Simulation summary

LAK on r²SCAN geometries gives MgZnO2 (Pmc21) with W on 12.5% of the Mg sites (2.6×10²¹ cm⁻³) (ordered alloy, periodic array of neutral dopants, at the undoped r2SCAN lattice, no spin-orbit coupling) (remark: not checked against measurements; the host is distorted throughout the cell) a calculated average energy above E_v of the dopant-induced gap band in the minority-spin channel of 2.23 eV, a calculated E_bottom(in-gap impurity band, minority spin) − E_VBM of 1.79 eV, a calculated highest energy of the dopant-induced gap band in the minority spin channel with respect to the VBM of 2.38 eV, a fractional occupancy of the in-gap impurity band in the minority-spin channel of 100 %, a W character of the minority-spin in-gap impurity band of 21 % and a degree of localisation of the minority-spin in-gap impurity band on the atoms neighbouring W of 15 %.